Calculated properties

Task: estimate the r2SCAN meta-GGA result for the (0001) surface of YLuO3 in R-3 (5.0 Å film).
Answer: E$_{vac}$ − E$_{VBM}$ 3.26 eV

Q: What does r2SCAN meta-GGA give for the (100) surface of Sn2Ge3C in Imm2 (7.8 Å film)?
A: The E$_{vac}$ − E$_{VBM}$ is 4.57 eV.